Calculated properties

We ran HSE06 on a normal In–O bond near the Al2O3/In0.5Ga0.5As interface on the cation-terminated (001) face (0.5 Å into the amorphous Al2O3 from interface 1, the upper cation-terminated (001) face of In0.5Ga0.5As against Al2O3, total charge 0, reaction: among the atoms of In-O + HF, a step that breaks In-O and F-H and forms O-H) (remark: one path at one site in one model; a more direct path may be much lower; not checked against measurements) and found that its apparent activation energy relative to the separated neutral site and gas-phase HF is 0.76 eV.